Calculated properties

r2SCAN gives Sc₄ON₃ (Pm3̄m, no. 221) a density of 4.40 g/cm³, an energy relative to the most stable decomposition products of 12 meV atom⁻¹, an E_coh of 6.66 eV per atom and a DOS at E_F of 0.16 per eV per atom.
r2SCAN gives HfGa2Al (P4/mmm) a B_0 of 108 GPa.
DD-RSH-CAM with spin-orbit coupling predicts that Ca₂Cd₂P₂Se (R3̄m, no. 166) has a calculated bandgap of 2.23 eV.
HSE06 gives Sr₉Ti₄O₁₇ (I4/mmm, no. 139) a calculated E_g^dir of 3.47 eV and a calculated band gap with SOC of 3.45 eV.
r2SCAN predicts that the (110) facet of Ca₃Fe₂Te₂O₁₂ (I4₁/acd, no. 142) has a surface energy per unit area of 0.99 J m⁻².
r2SCAN+U+rVV10 gives W2Tc2O13 (C2) a density of 5.17 g/cm³ and an energy relative to the most stable decomposition products of 40 meV atom⁻¹.
r2SCAN gives Cu₁₁Au₇Si₂ (Cm, no. 8) a formation energy from the elements of -0.03 eV per atom.
r2SCAN gives Ba₂SbBr (R3̄m, no. 166) a formation energy from the elements of -1.80 eV per atom.
r2SCAN predicts that Sr₂LaV₂O₇ (C2/m, no. 12) has a formation energy from the elements of -3.17 eV per atom.
r2SCAN gives NiRh₃O₈ (Fmmm, no. 69) (remark: the magnetic order is undecided) a magnetic moment of 0.15 μ_B/atom.
r2SCAN+rVV10 predicts that Lu₅Bi₃S₁₂ (P2₁/m, no. 11) has a magnetic moment of 0.00 μ_B/atom.
r2SCAN predicts that the (112̄0) facet of Ba₂NiTiO₆ (R3m, no. 160) (on: anion) has a ΔE_H* (anion site) of -2.30 eV.